First-principles data

Task: estimate the r²SCAN with half a core hole result for an O atom (neighbours Ga at 1.85 Å (which has 4 O), Ga at 1.91 Å (4 O), Ga at 1.96 Å (4 O); 2.23 Å from the defect) at an O vacancy (charge +2; the missing O was bonded to 3 Ga; nearest metals Ga at 1.8 Å, Ga at 2.3 Å, Ga at 2.4 Å, Ga at 2.5 Å and In at 3.5 Å) in amorphous In-Ga oxide (In:Ga = 1:5) (1 eV broadening, energy scale calibrated to ZnO's measured peak) (remark: such values missed their lab check; a learned potential made the glass).
Answer: O K-edge onset energy (σ = 0.25 Mb) 532.96 eV, normalized first moment of the O K-edge XAS spectrum over 528–548 eV 539.05 eV, energy position of peak 1 of 3 in the O K-edge X-ray absorption near-edge structure 535.0 eV, energy position of oxygen K-edge XANES peak 2 of 3 539.9 eV and O K-edge absorption peak energy (3rd of 3 peaks) 546.0 eV

Task: estimate the HSE06 hybrid DFT result for S(O)–C(O) in monoclinic HfO2 (P21/c) (charge -1, spin 1/2, on the O site with 4 Hf at a mean 2.20 Å and the O site with 3 Hf at a mean 2.08 Å, about C1 symmetry, nucleus: Hf with 5 O at 2.04 to 2.35 Å, 1 C at 2.17 Å and 1 S at 2.54 Å, 2.17 Å from the atom with the most spin) (remark: this charge is never the stable one; the isotropic part lacks core polarization).
Answer: principal component of A(¹⁷⁷Hf) with the smallest absolute value -13.4 MHz, ¹⁷⁷Hf principal hyperfine coupling constant (middle by magnitude) -16.9 MHz and ¹⁷⁷Hf A-tensor eigenvalue of largest magnitude -19.6 MHz

Q: What does PBE0-D3(BJ) on r²SCAN+rVV10 geometries give for the reaction Ge-Ge + H2S → Ge-SH + H-Ge of one molecule with one Ge-Ge bond in amorphous GeSe network (one 2.6 Å bond taken as representative, with the attacked Ge bonded to 3 Se and 1 Ge and the leaving Ge bonded to 2 Se and 1 Ge at angles of 94° and 103° to the bond) (remark: the same calculation in r2SCAN+rVV10 missed its lab check on reaction energies; a learned potential made the glass; the attacked bond doesn't fully break)?
A: The E(product) − E(empty glass) − E(free molecule) is 1.34 eV.

Task: estimate the B3LYP-D4/C-PCM result for the second transition state in the aqueous oxidation of the Si-Sn bond of SiH3-SnH3 (a cluster model of SiGeSn) by peracetic acid (3 further explicit waters, etchant at 1 mol/L, multistep oxidation; at this point: Sn-O forms, Si-Sn breaks, O-O breaks and H transfer).
Answer: Si-Sn bond distance (bond to the leaving group) 2.665 Å and magnitude of the imaginary frequency ν‡ 258 cm-1